Computed values

Compound & Space group & Case & Theory & Remark & d$_{NN}$(Cu–F) at q = -3 [angstrom] & off-center displacement of Cu (charge state -3) [angstrom] \\
\hline
CaF2 & Fm-3m & Cu on Ca's site & HSE06 hybrid DFT & this charge state isn't settled & 2.65 & 1.15 \\